Calculations on the gas-phase dissociation TaF5(AsH3) → TaF5 + AsH3 with ωB97M-V//ωB97X-D3(BJ) (remark: not checked against measurements) yield an energy required to break the bond at T = 0 K of 0.44 eV.
Calculations on a missing O atom at the (010) 180° domain wall of ferroelectric orthorhombic Hf0.5Zr0.5O2 (space group Pca2₁) (cation layers stacked alternately along c, same tetragonal pattern and aligned polar layers across the wall, defect (q = +2) at nonpolar parent site (0.25, 0.25, 0.25), O site of coordination number 4, one defect for every 53 Å² of wall) with LDA on r2SCAN+rVV10 geometries (remark: not checked against measurements; uncorrected for its images' field, which can attract the wall) yield an absolute difference in defect energy between the two domains of 0.077 eV.
Calculations on a C atom (bonded to O and W; C-O 1.15 Å, C-W 2.01 Å; one of 2 alike) of intact adsorbed W(CO)6 on clean C54-TiSi2(001) (θ = 0.64 nm⁻²) with r2SCAN ΔSCF on r2SCAN+rVV10 geometries (remark: its lab check passed, but had no case like this; the thin slab distorts; the surface is metastable, as it has a lower form; at best metastable, as a reacted form is lower) yield a C 1s core-electron binding energy (CEBE) from E_F on a scale anchored to one measured line of 285.89 eV.
With r2SCAN+rVV10//rev-vdW-DF2, we obtain for BC adsorbed on Rh(111) (remark: the same calculation in rev-vdW-DF2 missed its lab check; the slab's lower magnetic state isn't used) a reaction energy to form it from the gases BH3, CH4 and H2 of 0.38 eV.
Calculations on the homogeneous gas-phase protolytic reaction between MoOCl4 and CH3OH producing MoO(CH3O)Cl3 and HCl with ωB97M-V//ωB97X-D3(BJ) (remark: this method missed its lab check on activation energies) yield an enthalpy barrier at 298 K with respect to the free reactants on the singlet potential energy surface of 1.6 kJ/mol.
With scalar-relativistic ωB97M-V, we obtain for an isolated neutral Ne–Ru atom pair (state: lowest found, energy reference: free atoms) (remark: not checked against measurements) a potential energy of interaction with the atoms 1.1 Å apart of 44.62 eV, a potential energy of interaction with the atoms 1.2 Å apart of 28.86 eV, a potential energy of interaction with the atoms 1.3 Å apart of 18.74 eV, a potential energy of interaction with the atoms 1.4 Å apart of 12.23 eV, a potential energy of interaction with the atoms 1.5 Å apart of 7.886 eV and a potential energy of interaction with the atoms 1.6 Å apart of 5.171 eV.
With scalar-relativistic r2SCAN, we obtain for an isolated neutral In–I atom pair (state: lowest found, energy reference: free atoms) (remark: not checked against measurements) a potential energy of interaction with the atoms 2.4 Å apart of -2.965 eV.
With r2SCAN+rVV10, we obtain for perovskite-phase SrTiO3 with Hf occupying 1 of the Ti sites in 4 formula units (coherent (001) epilayer on SrVO3 substrate, SG P4) (remark: not checked against measurements; for one orientation of the dopants) an energy of the strained cell relative to the stress-free cell of 92.7 meV per formula unit, an average biaxial stress (+ tensile, − compressive) of -9.3 GPa and an in-plane biaxial strain (tensile positive) of -3.23 %.
Calculations on dissociative electron attachment to gas-phase WO2(OH)2 forming OH⁻ and WO2(OH) with B2GP-PLYP-D3(BJ)//ωB97X-D3(BJ) (remark: not checked against measurements) yield a thermodynamic threshold (T = 0 K) of 3.44 eV.
Calculations on Ru(cyclo[C(CHCH3)CHCHCHCH])(EtCp) adsorbed on Ru/Si-terminated CsCl-type RuSi(110) with rev-vdW-DF2 yield a shortest Ru–Si bond length between adsorbate and surface of 2.40 angstrom, a shortest Ru(adsorbate)–Ru(surface) bond length of 2.91 angstrom, a shortest C–Ru bond length between adsorbate and surface of 2.17 angstrom, a maximum C-C bond length within the adsorbate of 1.52 angstrom, a longest Ru-C bond length in the adsorbate of 2.52 angstrom and an adsorbate Ru–H bond length of 1.74 angstrom.
Calculations on SiH3(NMe2) adsorbed on hydroxylated anatase TiO2(001), with 4.7 terminal OH per nm² (adsorbed as the whole molecule, 0.78 per square nanometre) with r2SCAN+rVV10 (remark: not checked against measurements; the real surface's reconstruction is left out) yield a ΔE_ads (negative means binding) of -1.05 eV.
Calculations on the gas-phase dissociation MoI3⁺ → MoI2⁺ + I with ωB97M-V//ωB97X-D3(BJ) (remark: not checked against measurements; includes a large, rough spin-orbit shift) yield a ΔE of dissociation at 0 K of 2.22 eV.